Computed values

LaLuB4C4 [P4/m, no. 83] by SCAN (remark: doubtful: it includes the strain energy of another functional's geometry) -> energy of mixing from LuB2C2 and LaB2C2 in the P4/mbm structure 37.34 meV/atom